Q: What does r2SCAN give for Re replacing Zn (Re$_{Zn}$) in cubic ordered Mg$_{0.125}$Zn$_{0.875}$Se (F$\bar{4}$3m, #216) (ordered-alloy cell, site 4b, Se coordination number 4, mean interatomic distance to these Se atoms 2.47 Å)?
A: The shortest Re–Se bond length, q = +3 is 2.35 Å, the rhenium displacement from the lattice site in the +3 charge state is 0.03 Å, the shortest Re–Se bond length, q = +2 is 2.41 Å, the rhenium displacement from the lattice site in the +2 charge state is 0.03 Å, the shortest Re–Se bond length, q = +1 is 2.43 Å and the rhenium displacement from the lattice site in the +1 charge state is 0.02 Å.